Calculated properties

Ba$_{2}$LaF$_{6}$ (Immm) by DFT (r2SCAN) (remark: without LO-TO splitting) -> top optical phonon 351 cm⁻¹